WRbO<sub>3</sub>F in Cm, no. 8 | at 0 K, r2SCAN | largest component of the clamped Pockels tensor 62.38 pm/V | clamped n³r along the optimal direction 489.1 pm/V | max. n³r^S/ε (ε parallel to the field) 18.21 pm/V